Simulation summary

MACE-MPA-0 (machine-learned potential) predicts that Li5HfNAs2 (P4/mmm) has a lowest optical phonon at the zone centre (negative if imaginary) of -125.2 cm⁻¹.
WC gives Mn₄GaAlB₄ (C2/m) a density of states within about 0.2 eV of the Fermi level of 0.574 states/eV per atom, a spin polarisation near the Fermi level of 33.01 % and a largest spin moment on one atom of 0.418 μB.
r2SCAN+D3(BJ) gives W₃MoSe₂Te₆ (Pm) (biaxially strained by -3% in the (001) plane) a volume of 23.7 Å³ per atom.
PBE0@PBE predicts that RbSbF6 (R-3) (+1.2% biaxial strain in the (10-10) plane) has a computed band gap of 8.26 eV.
GW (G0W0@PBE) gives sodium nitrite (NaNO₂) (Imm2) a computed smallest direct gap of 6.750 eV. Experimentally, it has an optical gap of 3.14 eV (293 K).
PBE+rVV10L predicts that WVS2Se2 (P3m1) has a magnetic moment of 0.14 μB per atom.
MACE-MPA-0 (machine-learned potential) gives Ta₄C₃N (Fmm2) (+2.25% shear, axes [100] and [010]) an energy relative to the unstrained cell of 0.728 meV/atom and a shear stress of 0.914 GPa.
HSE06 predicts that LiMnF3 (R-3c) (remark: not the ground state) has a largest spin moment on one atom of 4.652 μB.
PBEsol gives ScAlN₂ (Pna2₁) (biaxially strained by -2.25% in the (100) plane) an energy relative to the unstrained cell of 5.355 meV/atom and a mean in-plane stress, positive in tension of -3.179 GPa.
PET-OMat-S (machine-learned potential) gives Ru3Ir2Co (P-3m1) an elastic constant C44 of 155.9 GPa, a Poisson's ratio (Hill average) of 0.236, a longitudinal speed of sound in a polycrystal of 5.848 km/s, a transverse speed of sound in a polycrystal of 3.437 km/s and an elastic Debye temperature of 474.5 K.
PBE+U predicts that Rb2KMn2F7 (I4/mmm) has a volume of 17.3 Å³ per atom.
PBE gives MgScAlO₄ (R3m) (biaxially strained by +0.5% in the (0001) plane) a static dielectric constant of 13.9.
PBE+D3(BJ) predicts that CdHgBr₂I₂ (P4̄m2) (ε_biax = +3% in the (001) plane, all other strains zero) (remark: without LO-TO splitting) has a highest zone-center phonon of 158 cm⁻¹.
r²SCAN predicts that dicalcium stannate (Ca₂SnO₄) (Pbam) (with the lattice vectors of Ca₂PbO₄) has a mean distance to the nearest neighbour of 2.189 Å and a mean distance from the Sn site to its 6 nearest neighbours of 2.143 Å.
PBE gives BaTiTe₂H₂ (Pmm2) a density of 6.039 g/cm³, a mean distance to the nearest neighbour of 2.352 Å, a lattice constant a of 3.836 Å, a lattice constant b of 4.192 Å, a lattice constant c of 7.565 Å and a mean distance from the Te site to its first shell of neighbours of 2.977 Å.
SevenNet-l3i5 (machine-learned potential) gives Zn₄GeSiO₈ (I4̄) (+1.2% shear, axes [001] and [100]) an energy relative to the unstrained cell of 0.331 meV/atom and a shear stress of 0.725 GPa.
LDA predicts that Sc₄Mn₇Al (P3̄m1) (ε_[112̄0] = -2%, uniaxial) has a computed band gap of 0.00 eV.
PET-OMat-S (machine-learned potential) predicts that Ca3LaPb8 (P-4m2) has a volume of 34.7 Å³ per atom.
r²SCAN gives WTi3Si4 (Pmm2) (-1.5% uniaxial strain along [001]) a longest distance from Si to its first shell of neighbours of 3.034 Å and a mean transverse strain of 0.502 %.
PBEsol gives Ni2GaAs (Pmc21) (+2% biaxial strain in the (001) plane) a density of states within about 0.2 eV of the Fermi level of 0.383 states/eV per atom, an energy relative to the unstrained cell of 4.554 meV/atom and a mean in-plane stress, positive in tension of 2.643 GPa.
PBEsol predicts that MnFePtNi (Pmmm) has a density of states within about 0.4 eV of the Fermi level of 0.914 states/eV per atom and a largest spin moment on one atom of 3.099 μB.
SCAN gives Sr₂SnNbO₆ (P4/mmm) (remark: doubtful: it includes the strain energy of another functional's geometry) a formation energy of -2.79 eV per atom.
MACE-MPA-0 (machine-learned potential) gives tungsten diarsenide (WAs₂) (P6₃/mmc) a volume of 18.9 Å³ per atom.
PBE gives VH (Fm-3m) (on the lattice of CoH) a density of states within about 0.2 eV of the Fermi level of 0.696 states/eV per atom and a mean Fermi velocity of 3.597 10⁵ m/s.